| formula | case | experiment | functional | result |
|---|---|---|---|---|
| MoVS4 (molybdenum vanadium sulfide) | 2D form, +2% uniaxial strain in its plane, at right angles to a shortest lattice vector, other dimensions held | - | r2SCAN meta-GGA | theoretical bandgap energy 0.0 eV |
| spinel mercury chromium sulfide | -3% uniaxial strain along [001] | unstrained HgCr2S4 (spinel, Fd-3m): saturation moment per atom = 0.757 μB (4 K) | DFT (PBE) | magnetic moment per atom 0.9 Bohr magnetons per atom |